According to transition-state theory on HSE06-D3(BJ) on r2SCAN+rVV10 geometries, one F atom on free-standing pristine monolayer 1H-MoS2 (remark: not checked against measurements; bonds of the sheet break open; the atom probably desorbs more easily than it passes; rough, by a factor of ten or more; no tunnelling) has a log₁₀ of the rate in s⁻¹ of crossing the membrane's permeation barrier from the landing site (T = 25 °C) of -44.8 and a log₁₀ of the rate in s⁻¹ of crossing the membrane's permeation barrier from the landing site (T = 400 °C) of -13.3. At the transition-state theory on HSE06-D3(BJ) on r2SCAN+rVV10 geometries level, one O2 molecule on free-standing monolayer h-BN with a ten-atom hole (two fused rings) whose 8 rim atoms each carry one H (the relaxed defect's two sides differ, and one is called the upper) (remark: not checked against measurements; the molecule can also react with the sheet; rough, by a factor of ten or more; no tunnelling) shows a base-10 logarithm of the membrane-crossing rate per opening in s⁻¹ from the gas phase at 1 bar and 25 °C of 2.5 and a base-10 logarithm of the membrane-crossing rate per opening in s⁻¹ from the gas phase at 1 bar and 400 °C of 4.9. At the transition-state theory on rev-vdW-DF2 on r2SCAN+rVV10 geometries level, one hydrogen atom on free-standing monolayer hexagonal BN with a Stone–Wales defect (the relaxed defect's two sides differ, and one is called the upper) (remark: not checked against measurements; the atom heals the defect; the atom probably desorbs more easily than it passes; rough, by a factor of ten or more; no tunnelling) shows a log₁₀ of the TST rate in s⁻¹ for crossing the sheet, starting where a guest arriving from above lands, 25 °C of -11.7 and a log₁₀ of the TST rate in s⁻¹ for crossing the sheet, starting where a guest arriving from above lands, 400 °C of 2.2. According to transition-state theory on r2SCAN+rVV10, one Cl atom on free-standing monolayer h-BN with a four-atom hole (one N and its three neighbours) whose 6 rim atoms each carry one H (remark: not checked against measurements; the atom probably desorbs more easily than it passes; rough, by a factor of ten or more; no tunnelling) has a log₁₀ of the rate in s⁻¹ of crossing the membrane's permeation barrier from the landing site (T = 25 °C) of -9.6, a log10 of the frequency factor in s⁻¹ for through-sheet crossing from the as-landed state at 25 °C of 11.5, a log₁₀ of the rate in s⁻¹ of crossing the membrane's permeation barrier from the landing site (T = 400 °C) of 2.2 and a log10 of the frequency factor in s⁻¹ for through-sheet crossing from the as-landed state at 400 °C of 11.6. At the transition-state theory on r2SCAN+rVV10 level, one Ar atom on free-standing 1H-MoSe<sub>2</sub> monolayer containing one O_Se substitution in the upper Se sublayer (remark: not checked against measurements; bonds of the sheet break open; new bonds form within the sheet; assumes that the spin changes freely; rough, by a factor of ten or more; no tunnelling) shows a base-10 logarithm of the membrane-crossing rate per opening in s⁻¹ from the gas phase at 1 bar and 25 °C of -138.1, a log10 of the permeation rate prefactor (s⁻¹ per pore, from the gas phase at 1 bar, 25 °C) of 5.5, a base-10 logarithm of the membrane-crossing rate per opening in s⁻¹ from the gas phase at 1 bar and 400 °C of -57.9 and a log10 of the permeation rate prefactor (s⁻¹ per pore, from the gas phase at 1 bar, 400 °C) of 5.8. At the transition-state theory on RPBE-D3(0) on r2SCAN+rVV10 geometries level, one F atom on free-standing graphene with a Stone-Thrower-Wales defect (remark: not checked against measurements; bonds of the sheet break open; the atom probably desorbs more easily than it passes; rough, by a factor of ten or more; no tunnelling) shows a log₁₀ of the rate in s⁻¹ of crossing the membrane's permeation barrier from the landing site (T = 25 °C) of -86.7 and a log₁₀ of the rate in s⁻¹ of crossing the membrane's permeation barrier from the landing site (T = 400 °C) of -31.5. At the transition-state theory on RPBE-D3(0) on r2SCAN+rVV10 geometries level, one N atom on substrate-free graphene with a hexagonal six-vacancy cluster and O_C substitutions at its 6 rim sites (remark: not checked against measurements; bonds of the sheet break open; only between two bound sites, not for getting free; leaving the opening costs more; rough, by a factor of ten or more; no tunnelling) shows a log₁₀ of the rate in s⁻¹ of crossing the membrane's permeation barrier from the landing site (T = 25 °C) of 6.6 and a log₁₀ of the rate in s⁻¹ of crossing the membrane's permeation barrier from the landing site (T = 400 °C) of 10.2. At the transition-state theory on RPBE-D3(0) on r2SCAN+rVV10 geometries level, one Cl atom on free-standing pristine graphene (remark: not checked against measurements; bonds of the sheet break open; the atom probably desorbs more easily than it passes; rough, by a factor of ten or more; no tunnelling) shows a log₁₀ of the rate in s⁻¹ of crossing the membrane's permeation barrier from the landing site (T = 25 °C) of -206.8 and a log₁₀ of the rate in s⁻¹ of crossing the membrane's permeation barrier from the landing site (T = 400 °C) of -85.7.